DFT results

With r²SCAN, we obtain for ZrNi2Si2 (space group I4/mmm, no. 139) a Re(ε) at 633 nm of 4.3 and an imaginary part of the dielectric constant at a wavelength of 633 nm of 15.